Calculated properties

kinetic Monte Carlo on the mean of r2SCAN and BEEF-vdW predicts that O_ads on Ir(111) (O2 dose 30 L, dosing temperature 400 K) has an oxygen coverage of 0.50 ML. kinetic Monte Carlo on the mean of r2SCAN and BEEF-vdW gives O_ads on Ru(0001) covered with one monolayer of Pt and then dosed with 30 L of O2 at 200 K an oxygen coverage of 0.00 ML. kinetic Monte Carlo on r2SCAN (VASP) gives O_ads on Pd(111) (O2 dose 10 L, dosing temperature 450 K) an oxygen coverage of 0.12 ML. kinetic Monte Carlo on r2SCAN (VASP) predicts that O_ads on W(110) covered with one monolayer of Mo and then dosed with 3 L of O2 at 350 K has an oxygen coverage of 0.09 ML. kinetic Monte Carlo on the mean of r2SCAN and BEEF-vdW predicts that O_ads on Ir(111) covered with one monolayer of Pt and then dosed with 30 L of O2 at 200 K has an oxygen coverage of 0.00 ML.